Computed values

trigonal Cu2Al3 (space group P-3m1), freestanding 2.91 nm (10-10) film, 25-atomic-layer slab, Al termination on both surfaces, 300 K, current ∥ [1-210], atomic-sphere projection by r2SCAN → G_layer/G_total (ballistic, layer 13 from the top, Al) 1.1 %
tetragonal Al3Zr (space group I4/mmm), freestanding 2 nm (101) film, D0₂₃, 41 atomic layers, symmetric Al termination, cleaved 0.49 Å above the next Al plane, 300 K, transport along [010], atomic-sphere projection by r2SCAN → G_layer/G_total (ballistic, layer 1 from the top, Al) 2.3 %, G_layer/G_total (ballistic, layer 2 from the top, Al) 1.9 %, G_layer/G_total (ballistic, layer 3 from the top, Al) 1.2 %, G_layer/G_total (ballistic, layer 4 from the top, Zr) 9.3 %, G_layer/G_total (ballistic, layer 5 from the top, Al) 0.9 %, G_layer/G_total (ballistic, layer 6 from the top, Zr) 8.0 %
CoSi (space group P213), free-standing 1.75 nm thick (100) film, 32 atomic layers, both faces Co/Si-terminated and cut 0.87 Å above the next Co/Si layer, with 5.2 N atoms/nm² adsorbed in an ordered layer on the top face, 300 K, current along the more conductive in-plane <100> axis, by projection on atomic spheres by r2SCAN (remark: magnetic here, unlike the bulk, perhaps spuriously; functionals differ widely on its moments) → G_layer/G_total (ballistic, layer 30 from the top, Si) 1.6 %, G_layer/G_total (ballistic, layer 31 from the top, Si) 1.5 %, G_layer/G_total (ballistic, layer 32 from the top, Co) 7.6 %
hexagonal WC (space group P-6m2), suspended 1.59 nm diameter [0001]-oriented nanowire, 54 atoms per unit cell, composition W27C27, T = 300 K, transport along the wire axis, projected onto atomic spheres by r2SCAN (remark: magnetic here, unlike the bulk, perhaps spuriously; functionals differ widely on its moments) → ballistic conductance fraction at undercoordinated sites 64.0 %
hexagonal VSi2 (space group P6_222), freestanding 1.05 nm (0001) film, decomposed using atomic-sphere projections, conduction along [11-20] at 300 K, film of 5 atomic planes by r2SCAN (remark: magnetic here, unlike the bulk, perhaps spuriously) → ballistic conductance projected onto layer 1 from the top (V + Si), normalized to the total 18.6 %, ballistic conductance projected onto layer 2 from the top (V + Si), normalized to the total 21.7 %, ballistic conductance projected onto layer 3 from the top (V + Si), normalized to the total 21.5 %, ballistic conductance projected onto layer 4 from the top (V + Si), normalized to the total 16.4 %, ballistic conductance projected onto layer 5 from the top (V + Si), normalized to the total 21.7 %
cubic Mo3Al (space group Pm-3n), freestanding 0.61 nm (110) film, conduction along [001] at 300 K, partitioned by atomic-sphere projection weights, slab of 7 atomic layers cleaved to leave Mo 0.87 Å above the underlying Al plane on each face by r2SCAN (remark: magnetic here, unlike the bulk, perhaps spuriously; functionals differ widely on its moments) → G_layer/G_total (ballistic, layer 1 from the top, Mo) 25.2 %, G_layer/G_total (ballistic, layer 2 from the top, Al) 1.5 %, G_layer/G_total (ballistic, layer 3 from the top, Mo) 18.1 %, G_layer/G_total (ballistic, layer 4 from the top, Mo) 10.2 %, G_layer/G_total (ballistic, layer 5 from the top, Mo) 18.1 %, G_layer/G_total (ballistic, layer 6 from the top, Al) 1.5 %
tetragonal Pt2Si (space group I4/mmm), freestanding 0.61 nm (112) film, decomposed using atomic-sphere projections, conduction along [11-1] at 300 K, film of 3 atomic planes by r2SCAN → ballistic conductance projected onto layer 1 from the top (Pt + Si), normalized to the total 36.6 %, ballistic conductance projected onto layer 2 from the top (Pt + Si), normalized to the total 26.7 %
orthorhombic TiSi2 (space group Fddd), freestanding 3.09 nm (010) film, a shortest and c longest, 45-atomic-layer slab, Si termination on both sides, each cut 0.72 Å above the next Ti plane, 300 K, current ∥ [100], atomic-sphere projection by r2SCAN → G_layer/G_total (ballistic, layer 25 from the top, Si) 0.5 %, G_layer/G_total (ballistic, layer 26 from the top, Ti) 5.1 %, G_layer/G_total (ballistic, layer 27 from the top, Si) 0.6 %, G_layer/G_total (ballistic, layer 28 from the top, Si) 0.6 %, G_layer/G_total (ballistic, layer 29 from the top, Ti) 5.1 %, G_layer/G_total (ballistic, layer 30 from the top, Si) 0.5 %
hexagonal TaSi2 (space group P6_222), freestanding 0.87 nm (0001) film, decomposed using atomic-sphere projections, conduction along [11-20] at 300 K, film of 4 atomic planes by r2SCAN → ballistic conductance projected onto layer 1 from the top (Ta + Si), normalized to the total 35.1 %, ballistic conductance projected onto layer 2 from the top (Ta + Si), normalized to the total 16.3 %, ballistic conductance projected onto layer 3 from the top (Ta + Si), normalized to the total 14.5 %, ballistic conductance projected onto layer 4 from the top (Ta + Si), normalized to the total 34.1 %
orthorhombic Ru2Si (space group Pnma), suspended 0.79 nm diameter [010]-oriented nanowire, 15 atoms per unit cell, composition Ru10Si5, T = 300 K, transport along the wire axis, projected onto atomic spheres by r2SCAN (remark: magnetic here, unlike the bulk, perhaps spuriously; functionals differ widely on its moments) → ballistic conductance fraction at undercoordinated sites 95.0 %
TaN (space group Fm-3m), free-standing 1.14 nm thick (111) film, 9 atomic layers, both faces Ta-terminated, 300 K, current along [10-1], by projection on atomic spheres by r2SCAN → G_layer/G_total (ballistic, layer 1 from the top, Ta) 16.3 %, G_layer/G_total (ballistic, layer 2 from the top, N) 4.4 %, G_layer/G_total (ballistic, layer 3 from the top, Ta) 15.8 %, G_layer/G_total (ballistic, layer 4 from the top, N) 3.3 %, G_layer/G_total (ballistic, layer 5 from the top, Ta) 20.4 %
tetragonal Os2Al3 (space group I4/mmm), freestanding 3.09 nm (101) film, 51 atomic layers, symmetric Al termination, as-cut d12 = 0.59 Å to the subsurface Al layer, T = 300 K, I ∥ [010], atomic-sphere projection by r2SCAN (remark: magnetic here, unlike the bulk, perhaps spuriously; functionals differ widely on its moments) → G_layer/G_total (ballistic, layer 13 from the top, Os) 4.1 %, G_layer/G_total (ballistic, layer 14 from the top, Os) 4.3 %, G_layer/G_total (ballistic, layer 15 from the top, Al) 0.4 %, G_layer/G_total (ballistic, layer 16 from the top, Al) 0.2 %, G_layer/G_total (ballistic, layer 17 from the top, Al) 0.4 %, G_layer/G_total (ballistic, layer 18 from the top, Os) 4.4 %
CoSi2 (space group Fm-3m), free-standing 1.24 nm thick (100) film, 9 atomic layers, both faces Si-terminated, with 7.1 O atoms/nm² adsorbed in an ordered layer on the top face, 300 K, current along [011], by projection on atomic spheres by r2SCAN (remark: magnetic here, unlike the bulk, perhaps spuriously) → G_layer/G_total (ballistic, layer 6 from the top, Co) 17.8 %, G_layer/G_total (ballistic, layer 7 from the top, Si) 5.1 %, G_layer/G_total (ballistic, layer 8 from the top, Co) 27.2 %, G_layer/G_total (ballistic, layer 9 from the top, Si) 13.9 %